Compound, Space group, Theory, Result
RbLi4AsI2, P4/mmm, r2SCAN+rVV10, shear modulus 15 GPa; Young's modulus 37 GPa
trigonal Ni6As5Te3 (0001) surface, "P-3m1, #164", r2SCAN, adsorption energy of whole H2S in r2SCAN -0.09 eV
tetragonal Ti2Co2SnTe, "I-42d, #122", DD-r2SCANH with spin-orbit coupling, excess of the least direct gap over the band gap by DD-r2SCANH 0.00 eV
cubic Ti7Ni3Pt6N3, "Pm-3m, #221", PBEsol, net magnetic moment 0.00 μB/atom